crystal & space group & case & lab value & method & remark & result \\
\hline
ZnP$_2$ & No. 33 & - & ZnP2 (tetragonal, P41212): formation enthalpy -101.7 kJ/mol, or -0.3513 eV/atom (298 K) & PET-MAD-S 1.6 (machine-learned potential) & - & heat of formation -0.34 eV/atom \\
Ca$_3$CrN$_3$(001) slab & No. 63 & t$_{film}$ = 10.0 Å & - & DFT-r2SCAN & - & maximum local spin moment 0.762 Bohr magnetons \\
AgSnMnTe$_3$(100) slab & No. 11 & t$_{film}$ = 15.1 Å & - & DFT-HSE06 & doubtful: it includes the strain energy of another functional's geometry & E$_{surf}$ 0.18 J/m^2 \\
Pd$_2$PtNi$_5$ & No. 65 & - & - & DFT-r2SCAN & - & electronic density of states near the Fermi level (within about 0.4 eV) 1.155 states/eV per atom; spin polarization around the Fermi energy -71.87 %; maximum local spin moment 0.873 Bohr magnetons \\
ZnO & Pnma & (001) surface, 13.0 Å film & ZnO (wurtzite, P63mc): electron affinity 4.57 eV (298 K) & DFT-PBEsol & - & conduction band minimum below the vacuum level 4.51 eV \\
Y2PdGa & Fm-3m & (110) surface, 9.9 Å film & - & r²SCAN+D3(BJ)-ATM & - & vacuum work function 3.38 eV \\
ScIrNiIn & No. 216 & neutral scandium antisite on the iridium site, 32 atoms per supercell & - & rMS-RPBEl & - & electronic density of states near the Fermi level (within about 0.4 eV) 0.616 states/eV per atom \\
LaTaO4 & I41/a & (001) surface, 5.7 Å film & - & vdW-DF2 & - & valence band maximum below the vacuum level 6.98 eV \\
Sr$_2$Au$_6$Ge$_3$ & No. 157 & - & - & rev-vdW-DF2 & - & electronic density of states near the Fermi level (within about 0.4 eV) 0.397 states/eV per atom \\
Li2PbGeCl6 & R3 & neutral Ge-on-Cl antisite (site 2 of 2), 40-atom cell, from the pure elements & - & DFT-HSE06 & - & E$_{form}$ 4.32 eV \\
LaY$_2$B$_6$ & No. 166 & - & - & vdW-DF-C09 & - & electronic density of states near the Fermi level (within about 0.4 eV) 0.420 states/eV per atom \\
MoO$_3$-II & No. 11 & phosphorus on the molybdenum site, 6.25% P doping & - & r²SCAN+rVV10 & - & net spin magnetic moment per cell 1 Bohr magnetons; maximum local spin moment 0.600 Bohr magnetons \\
Rb$_3$Na$_6$SbAs$_2$O$_{12}$ & No. 23 & - & - & DFT-PBEsol & - & electron band mass 0.50 m0 \\
ordered Ba$_2$SrAl$_{0.5}$Ga$_{0.5}$O & No. 139 & - & - & DFT-HSE06 & - & electronic density of states near the Fermi level (within about 0.4 eV) 0.505 states/eV per atom; isotropic shear modulus μ (Hill approximation) 22.33 GPa; Young's modulus (Voigt–Reuss–Hill average) 55.28 GPa; highest zone-center phonon frequency of the computed cell 357.0 cm^-1; VRH Poisson's ratio 0.238; longitudinal wave speed c$_L$ in a polycrystal 3.761 km/s \\
MgSeO$_4$ & No. 82 & - & - & N12-SX & - & computed band gap E$_g$ 6.26 eV \\
La3GaC & C2/m & - & - & TM & - & electronic density of states near the Fermi level (within about 0.4 eV) 0.853 states/eV per atom \\